Simulation summary

Within HSE06-D3(BJ)//r2SCAN+rVV10, the reaction O-H* + O-La(OH)2* → (O)2La(OH)* + H2O (condensation; following O-H* + LaCp3 → O-La(C5H5)2* + CpH and then O-La(C5H5)2* + H2O → O-La(C5H5)(OH)* + CpH and then O-La(C5H5)(OH)* + H2O → O-La(OH)2* + CpH; the grafted La is bonded to two O and three OH of the surface) on amorphous SiO$_2$ with a surface OH density of 4.1 nm⁻² (1.45 nm² supercell) (remark: one patch of a glass that a learned potential made; the initial surface has a lower form) is found to have a calculated HOMO–LUMO gap of the thin slab before reaction (including surface states) of 6.50 eV, a position of the slab's highest filled level on the vacuum scale prior to the reaction step of -8.05 eV and a position of the initial slab's lowest empty electronic state relative to E$_{vac}$ of -1.55 eV. Within HSE06-D3(BJ)//r2SCAN+rVV10, the etch step (*N)2(*NH)SiF + HF(g) + H2O(g) → (*N)2SiF2 + *NH2 + H2O(g) (HF breaking the Si-N back bond (to *NH), with H2O as the proton's relay) on NH$_2$/NH-terminated a-Si$_3$N$_4$ (4.3 NH$_2$ nm⁻², 4.3 NH nm⁻²) (site: Si, initial bonds: F 1.61 Å, N 1.70 Å, N 1.78 Å, N 1.82 Å, bond broken: 1.70 Å, cell area: 1.16 nm²) (remark: its edge-sharing tetrahedra may be unusually reactive; one patch of a glass that a learned potential made; one site of one small amorphous model; the surface is metastable, as it has a lower form) is found to have a calculated post-step slab gap (thin slab, incl. surface states, free of gaseous products) of 4.62 eV, a highest occupied orbital energy ε$_{HOMO}$ of the slab relative to E$_{vac}$ (post-step, any volatile product removed) of -5.87 eV and an E$_{LUMO}$ of the reacted slab (E$_{vac}$ = 0, any gas product removed) of -1.25 eV.